Simulation summary

Crystal & System & Theory & Remark & Result \\
\hline
Co substituting for Ru at the metastable form of the coincidence interface of RuAl(110) with O-terminated α-quartz SiO2(0001) & solute at its lowest-energy site, one per 1.26 nm², with SiO₂ strained 1.1% and -1% to fit a 10:6 surface-cell match at 0° rotation & r²SCAN & an idealized interface, with no sites tried inside the SiO2; the partner has distorted; the clean interface may be only metastable; the host has moments that may be an artifact; the interface was relaxed in a higher electronic state & smallest Co-O spacing around the Co solute 2.17 Å; smallest Co-Ru spacing around the Co solute 2.48 Å; smallest Co-Al spacing around the Co solute 2.55 Å; smallest Co-Si spacing around the Co solute 2.75 Å; Bader charge on the Co solute atom 0.39 e; μ_Hirshfeld(Co solute) 2.14 μ_B \\
Co at the coincidence interface of Ru(0001) with O-terminated α-quartz SiO2(0001) & most stable site, one solute atom per 0.82 nm², matched at 13:4 surface cells, rotated by 13.9°, SiO2 strained by -0.9% and -0.9% & r²SCAN & an idealized interface, with no sites tried inside the SiO2 & smallest Co-O spacing around the Co solute 1.99 Å; smallest Co-Ru spacing around the Co solute 2.51 Å; smallest Co-Si spacing around the Co solute 2.64 Å; Bader charge on the Co solute atom 0.56 e; μ_Hirshfeld(Co solute) 1.97 μ_B; atomic volume of the Co solute (Voronoi) 12.1 Å3 \\